According to r2SCAN+rVV10, Co₂InAg₃Au₄ (Amm2) (remark: not the ground state; doubtful: it includes the strain energy of another functional's geometry) has a formation energy per atom of 0.0 eV/atom.
According to AM05, Pb₃GeO₅ (P4̄3m) has a formation energy per atom of -1.2 eV/atom.
At the r2SCAN meta-GGA level, TaB (Cmcm) shows a formation energy per atom of -0.9 eV/atom.
According to r2SCAN meta-GGA, RbSO₄F (P1̄) (remark: doubtful: it includes the strain energy of another functional's geometry) has a formation energy per atom of -1.5 eV/atom.
At the TM level, C₄H₁₂AuN₂O₆ (C2/c) (remark: doubtful: it includes the strain energy of another functional's geometry) shows a formation energy per atom of -0.6 eV/atom.
According to GGA-PBEsol, BaPbO₂ (P4/mmm) has a formation energy per atom of -1.8 eV/atom.
According to GGA-PBEsol, Zr4ZnC2Bi (P-6m2) has a formation energy per atom of -0.7 eV/atom.
At the r2SCAN meta-GGA level, FeCoSe₃ (Cmc2₁) (remark: doubtful: it includes the strain energy of another functional's geometry) shows a formation energy per atom of -0.2 eV/atom.
According to SevenNet-0+D3(BJ) (machine-learned potential), HfPtO₄ (I4₁md) has a formation energy per atom of -2.0 eV/atom.
At the PET-OMat-S (machine-learned potential) level, Be12V (I4/mmm) shows a formation energy per atom of -0.1 eV/atom.
According to DFT-LDA, ZrVSnS₆ (P3m1) (remark: doubtful: it includes the strain energy of another functional's geometry) has a formation energy per atom of -1.1 eV/atom.
At the PET-OMAD-S (machine-learned potential) level, Nb₃Se (Pm3̄n) shows a formation energy per atom of -0.2 eV/atom.
According to HSE06 hybrid DFT, HgScAlSe₂Te₂ (C2) has a formation energy per atom of -0.9 eV/atom.
At the r2SCAN meta-GGA level, Au₂CuSn₄ (C2/m) shows a formation energy per atom of -0.1 eV/atom.
According to r2SCAN meta-GGA, Sc₂LiAgTe₄ (Ima2) has a formation energy per atom of -1.1 eV/atom.
According to r2SCAN meta-GGA, GaCoF₆ (R3̄) has a formation energy per atom of -2.5 eV/atom.
According to r2SCAN meta-GGA, GaAl₅P₄As₂ (Cm) has a formation energy per atom of -0.7 eV/atom.
According to rev-vdW-DF2, HfSn4Se10 (P-3m1) has a formation energy per atom of -0.5 eV/atom.
According to GGA-PBEsol, Ni₄Cu₅Sn₃ (P3m1) has a formation energy per atom of -0.1 eV/atom.
According to r2SCAN meta-GGA, Hf₃GaC (Cmcm) has a formation energy per atom of -0.8 eV/atom.
At the PET-OMat-S (machine-learned potential) level, HfTaNb₂W₄ (C2/m) shows a formation energy per atom of 0.0 eV/atom.
According to HSE06 hybrid DFT, NbSn₃S₂Se₆ (P3m1) (remark: doubtful: it includes the strain energy of another functional's geometry) has a formation energy per atom of -0.5 eV/atom.
At the PET-OMAD-S (machine-learned potential) level, SrScAuSe₃ (P2₁/m) shows a formation energy per atom of -1.4 eV/atom.
At the HSE06 hybrid DFT level, SnGa₄S₇ (Pc) (remark: doubtful: it includes the strain energy of another functional's geometry) shows a formation energy per atom of -0.7 eV/atom.
At the HSE06 hybrid DFT level, Cs₂Sb₂TeSe₃ (P1) shows a formation energy per atom of -0.7 eV/atom.
According to LAK, Rb₂CdPb (Cmcm) (remark: doubtful: it includes the strain energy of another functional's geometry) has a formation energy per atom of -0.3 eV/atom.
According to MACE-MPA-0 (machine-learned potential), Nb₂Re₇ (P3̄m1) has a formation energy per atom of 0.1 eV/atom.
According to HSE06+D3(BJ), Zr₃TeS₅ (P31m) (remark: doubtful: it includes the strain energy of another functional's geometry) has a formation energy per atom of -1.7 eV/atom.
According to r2SCAN+rVV10, VSn₃S₃Se₅ (Pm) has a formation energy per atom of -0.6 eV/atom.
At the optPBE-vdW level, YGe2 (I4/mmm) shows a formation energy per atom of -0.4 eV/atom.
According to r2SCAN meta-GGA, KMgAsO₄ (I4̄) has a formation energy per atom of -2.1 eV/atom.
According to r2SCAN meta-GGA, HgCd₃Se₂Te₂ (P3m1) has a formation energy per atom of -0.5 eV/atom.